Computed values

DFT-HSE06 predicts that the (F_i + Ca_Ga) complex in gallium mononitride (charge -1, spin 1/2, about C1 symmetry, nucleus: Ga with 4 N at 1.95 to 2.04 Å and 1 F at 2.00 Å, 2.04 Å from the atom with the most spin) (remark: the isotropic part lacks core polarization) has a principal ⁶⁹Ga hyperfine value (smallest in size) of -52.3 MHz, a principal ⁶⁹Ga hyperfine value (middle in size) of -53.2 MHz and a principal ⁶⁹Ga hyperfine value (largest in size) of -57.1 MHz.
LAK with a full core hole on r2SCAN geometries gives an O atom (neighbours Ga at 1.84 Å (which has 4 O), Zn at 1.96 Å (4 O), In at 2.16 Å (5 O), Zn at 2.18 Å (5 O)) in amorphous InGaZnO4 with a low mass density of 5.53 g cm⁻³ (defect-free quenched configuration #6, spectral broadening 1 eV, measured ZnO peak used as the energy calibration standard) (remark: such values missed their lab check; a learned potential made the glass) an onset of the O K-edge absorption (where the cross-section reaches 0.25 Mb) of 532.46 eV, a centroid of the O K-edge absorption (over 528 to 548 eV) of 538.61 eV, a peak energy of the O K-edge absorption (1st of 2 peaks) of 535.0 eV and a peak energy of the O K-edge absorption (2nd of 2 peaks) of 543.1 eV.
r2SCAN+rVV10//rev-vdW-DF2 predicts that Rh–O bond cleavage in adsorbed RhO on Rh(100), leaving Rh* and O* (remark: this method puts whole depositions too far uphill) has a reaction energy (each species adsorbed separately) of -0.12 eV.
DFT-r2SCAN gives an O atom (bonded to 4 In; 3.92 Å from the defect) at interstitial H (charge +1; as a hydroxyl; nearest metals In at 2.5 Å, In at 2.6 Å, In at 2.8 Å, Ga at 2.8 Å and In at 3.1 Å) in amorphous In-Ga oxide (In:Ga = 2:1) (remark: such values missed their lab check; a learned potential made the glass) a quadrupole coupling C_Q of ¹⁷O of 2.22 MHz and a field-gradient asymmetry η of 0.58.